Simulation summary

gas-phase protolysis TaH(NH2)2Cp2 + NH3 → Ta(NH2)3Cp2 + H2 by ωB97X-D3(BJ) -> activation entropy at 298 K and 1 bar (from separated reactants, singlet path) -152.6 J/(mol K), zero-point contribution to the activation enthalpy (from separated reactants, singlet path) -8.4 kJ/mol
the gas-phase abstraction Al(CH3CH(CH3)O)(CH3)2 + H → Al(CH3CH(CH3)O)(CH2)(CH3) + H2 by ωB97X-D3(BJ) -> activation entropy at 298 K and 1 bar (from separated reactants, doublet path) -100.7 J/(mol K), zero-point contribution to the activation enthalpy (from separated reactants, doublet path) -5.0 kJ/mol
gas-phase reaction TaCl4(NMe2) → TaHCl4 + MeN=CH2 by PBE0-D3(BJ) (remark: not checked against measurements; the saddle lies below the separated products) -> activation entropy at 298 K and 1 bar (one step) -6 J/(mol K)
homogeneous gas-phase protolytic reaction between Ti(NH2)I3 and NH3 producing Ti(NH2)2I2 and HI by ωB97X-D3(BJ) -> activation entropy at 298 K and 1 bar (from separated reactants, singlet path) -157.1 J/(mol K), zero-point contribution to the activation enthalpy (from separated reactants, singlet path) -9.2 kJ/mol
gas-phase reaction GaH2(SiH3) → GaH + SiH4 by PBE0-D3(BJ) (remark: not checked against measurements) -> activation entropy at 298 K and 1 bar (one step) -10 J/(mol K)
SiHCl3(g) + Si(CH3)3(N(CH3)2)(g) → SiHCl2N(CH3)2(g) + SiCl(CH3)3(g) by ωB97X-D3(BJ) -> activation entropy at 298 K and 1 bar (from separated reactants, singlet path) -223.7 J/(mol K), zero-point contribution to the activation enthalpy (from separated reactants, singlet path) 13.1 kJ/mol
bimolecular gas-phase abstraction step NH2 + Al(CH3)3 → NH3 + Al(CH2)(CH3)2 by ωB97X-D3(BJ) -> activation entropy at 298 K and 1 bar (from separated reactants, doublet path) -156.3 J/(mol K), zero-point contribution to the activation enthalpy (from separated reactants, doublet path) 4.1 kJ/mol
gas-phase silylation MoCp2Cl2 + SiH4 → Mo(SiH3)CpCl2 + CpH by ωB97X-D3(BJ) -> activation entropy at 298 K and 1 bar (from separated reactants, triplet path) -131.4 J/(mol K), zero-point contribution to the activation enthalpy (from separated reactants, triplet path) -4.1 kJ/mol
gas-phase reaction Pt(C5H4CH3)(CH3)3 + CH3SH → Pt(CH3S)(CH3)3 + C5H5CH3, MeCpH: 1-methylcyclopentadiene by ωB97X-D3(BJ) -> activation entropy at 298 K and 1 bar (from separated reactants, singlet path) -182.6 J/(mol K), zero-point contribution to the activation enthalpy (from separated reactants, singlet path) -2.2 kJ/mol
the gas-phase insertion VOCl3 + SiF2 → VO(SiClF2)Cl2 by ωB97X-D3(BJ) -> activation entropy at 298 K and 1 bar (from separated reactants, singlet path) -150.3 J/(mol K), zero-point contribution to the activation enthalpy (from separated reactants, singlet path) 2.2 kJ/mol
homogeneous gas-phase protolytic reaction between Al(C2H5)2(CH3O) and CH3OH producing Al(C2H5)(CH3O)2 and C2H6 by ωB97X-D3(BJ) -> activation entropy at 298 K and 1 bar (from separated reactants, singlet path) -170.1 J/(mol K), zero-point contribution to the activation enthalpy (from separated reactants, singlet path) -3.6 kJ/mol
gas-phase reaction InMe2(OtBu) → InMe2(OH) + Me2C=CH2 by PBE0-D3(BJ) (remark: not checked against measurements) -> activation entropy at 298 K and 1 bar (one step) 17 J/(mol K)